When a Zn atom (neighbours O at 1.85, 1.86 and 2.00 Å; nearest metal Ga at 2.72 Å; 4.1 Å from the defect) at an O vacancy (charge +1; the missing O was bonded to 1 In, 1 Ga and 1 Zn; nearest metals In at 1.8 Å, Zn at 2.1 Å, Ga at 2.8 Å, In at 3.0 Å and Ga at 3.3 Å) in reduced-density amorphous InGaZnO4 (ρ = 5.24 g cm⁻³) is calculated with DFT-r2SCAN (remark: not checked against measurements; a learned potential made the glass; the isotropic part lacks core polarization; this form is never the stable one in HSE06), the isotropic ⁶⁷Zn hyperfine coupling is 23.9 MHz, the principal ⁶⁷Zn hyperfine value (smallest in size) is 23.4 MHz, the principal ⁶⁷Zn hyperfine value (middle in size) is 23.5 MHz and the principal ⁶⁷Zn hyperfine value (largest in size) is 24.9 MHz.